Calculated properties

TiSi (titanium monosilicide) (space group #62), Ar bound to the Si vacancy, argon with 5 Ti and 2 Si in its coordination shell by r2SCAN -> lowest of the three local vibrational mode energies of Ar (host atoms fixed) 20 meV, energy quantum of the second-highest of the three localised argon vibrations with the host held fixed 21 meV, ħω_max of the three Ar modes (fixed host) 43 meV